| Crystal | Space group | System | Method | Remark | Result |
|---|---|---|---|---|---|
| BaInSb | Cmc21, #36 | - | AK13 | - | calculated energy gap 0.92 eV |
| rock-salt TiC | Fm-3m | +1% uniaxial strain along [111] | GGA-PBEsol | - | density of states within about 0.2 eV of the Fermi energy 0.150 states/eV per atom; Fermi-surface average of vF 5.480 10⁵ m/s; energy relative to the unstrained structure 1.236 meV/atom; tension-positive uniaxial stress 4.130 GPa |
| MoAl | Fd-3m, #227 | - | vdW-DF3-opt1 | doubtful | Fermi-surface average of vF 4.557 10⁵ m/s |
| GaAl2As3 | P3m1, #156 | biaxial ε∥ = +2.4%, (11-20) plane | PBEsol+D3 | - | energy relative to the unstrained structure 12.25 meV/atom; mean in-plane stress (negative in compression) 3.506 GPa |
| nickel germanide | P4/nmm, #129 | - | mBEEF | - | density of states within about 0.2 eV of the Fermi energy 0.296 states/eV per atom; Fermi-surface average of vF 6.522 10⁵ m/s |
| KB2BiO6 | R-3, #148 | - | SevenNet-l3i5 (machine-learned potential) | - | second-order elastic constant C44 16.42 GPa; VRH Poisson's ratio 0.264; polycrystalline longitudinal elastic wave velocity vl 4.266 km s⁻¹; vt (polycrystal) 2.416 km s⁻¹; elastic Debye temperature θD 330.3 K |
| Ta3NbNi4Ga4 | P-43m | - | GGA-PBEsol | doubtful: the gap is so narrow that the bands may be inverted | electron effective mass m* 0.27 m0 |
| Pb4ZnTeSe4 | I4/m, #87 | - | GFN1-xTB (tight binding) | without LO-TO splitting | highest Γ-point phonon frequency 176 cm-1 |